crystal & symmetry & case & functional & result & measured \\
\hline
BiSbS & C2/m & - & r²SCAN+rVV10 & density ρ 6.96 g/cm³; E_hull (compound itself excluded from the hull) 52 meV per atom; crystal binding energy relative to isolated atoms 3.01 eV per atom & - \\
ReTaBaNaO₆ & F4̄3m, cubic & - & r2SCAN & E_f -2.58 eV per atom & - \\
germanium(II) telluride & Cmcm, orthorhombic & (110) slab & r²SCAN+rVV10 & electron work function 4.24 eV & GeTe (R3m): work function = 4.8 eV (2e+20 carriers per cm³, p-type, from Al-Al2O3-GeTe junction, tunnelling) \\
GeSi₂Se₆ & P4̄n2, tetragonal & - & r²SCAN+rVV10 & density ρ 4.28 g/cm³; E_hull (compound itself excluded from the hull) 24 meV per atom; crystal binding energy relative to isolated atoms 3.74 eV per atom & - \\
In2Sn2O5 & C2/m & - & r²SCAN+rVV10 & magnetic moment 0.00 Bohr magnetons per atom & - \\
gallium silicide Ga₈Si & Cmce, orthorhombic & - & r2SCAN & density ρ 5.69 g/cm³; E_hull (compound itself excluded from the hull) 67 meV per atom; crystal binding energy relative to isolated atoms 2.98 eV per atom; density of states at the Fermi level 0.23 per eV per atom & - \\
cesium rubidium strontium silicide CsRbSrSi₄ & R3, rhombohedral & - & HSE06 & calculated band gap 2.12 eV & - \\
SrGeIrO₆ & P312, trigonal & - & r2SCAN & E_f -1.72 eV per atom & - \\